When Pt8Co in I4/mmm is calculated with r2SCAN, the rms displacement along one axis at 298 K (Co) is 0.077 Å and the rms displacement along one axis at 298 K (Pt) is 0.064 Å.